Calculated properties

Task: estimate the r2SCAN meta-GGA result for LaCuGaGe2 (No. 119).
Answer: heat of formation -0.5 eV atom⁻¹

Q: What does r2SCAN meta-GGA give for ScTi3Sn2N2 (P3m1)?
A: The heat of formation is -1.2 eV atom⁻¹.

Task: estimate the r2SCAN meta-GGA result for Ba3Sn4Bi (I4/mcm).
Answer: heat of formation -0.8 eV atom⁻¹

Task: estimate the r2SCAN meta-GGA result for CaMg2Zn9 (R-3m).
Answer: heat of formation -0.2 eV atom⁻¹